Simulation summary

With rev-vdW-DF2, we obtain for the reaction Ru(Me-amd)2(CO)* → Ru(Me-amd)(CO)* + Me-amd* on Ru(10-15) (Me-amd: N,N'-dimethylacetamidinate) (remark: the barrier may be too low, as DFT didn't follow the whole path) a transition-state Ru–N bond length for the bond being broken of 2.61 angstrom, an imaginary frequency of the transition state (magnitude, rigid slab) of 33 cm⁻¹, a Bader charge on the adsorbate in the transition state (net) of -0.84 e and a zero-point vibrational energy correction to the forward reaction barrier of 0.00 eV.
With rev-vdW-DF2, we obtain for the reaction Ru(Me-amd)2(CO)2* + H* → Ru(Me-amd)(CO)2* + HMe-amd* on Ru/Si-terminated CsCl-type RuSi(110) (HMe-amd: N,N'-dimethylacetamidine, Me-amd: N,N'-dimethylacetamidinate) (remark: the saddle is only one stage's, and another may be higher; DFT didn't follow the whole path) a transition-state Ru–N bond length for the bond being broken of 2.09 angstrom, a d_TS(N-H), forming bond of 1.57 angstrom, an imaginary frequency of the transition state (magnitude, rigid slab) of 753 cm⁻¹, a Bader charge on the adsorbate in the transition state (net) of 0.24 e and a zero-point vibrational energy correction to the forward reaction barrier of 0.01 eV.